First-principles data

Compound, System, Theory, Remark, "Zn 1s binding energy shift without final-state effects, relative to the Zn average in the defect-free film [eV]", "Zn 1s binding energy shift in the initial-state approximation, relative to the same atom without the defect [eV]"
amorphous In-Ga-Zn oxide (In:Ga:Zn = 5:1:3), "Zn atom (bonded to 4 O; 3.49 Å from the defect) at an O vacancy holding one H (charge -1; as H on metal; the missing O was bonded to 2 In, 1 Ga and 1 Zn; nearest metals In at 1.8 Å, In at 1.9 Å, In at 2.7 Å, In at 3.3 Å and Ga at 3.6 Å)", r2SCAN meta-GGA, "not checked against measurements; a learned potential made the glass; it may ionize in a larger cell; metals trap two of the electrons, and in HSE06 such forms are almost never as stable as charge +1; without the cell's charged background, about 0.2 eV higher per unit of positive charge; with the core hole its sign may differ", 0.17, -0.01